Formula  Case  Method  Remark  Interatomic distance from the attacked Si center to the leaving-group O [Å]  Si–S_mol distance at the attacked Si [Å]  Distance between the attacking molecule's sulfur and the transferring hydrogen [Å]  Internuclear distance r from the migrating H to the leaving-group O [Å]
amorphous carbon-doped silicon oxide (SiCOH) with a methyl/Si molar ratio of two thirds (represented by Si$_{27}$C$_{18}$O$_{45}$H$_{54}$)  reaction Si-O + H2S → Si-SH + H-O of one molecule with one Si-O bond, at one 1.64 Å bond picked for a low product, with the attacked Si bonded to 3 O and 1 C, and the leaving O to 2 Si at an angle of 134° to the bond, with the molecule beside it, before it reacts  r2SCAN+rVV10  the glass is a bond-switching model  1.63  4.23  1.34  2.60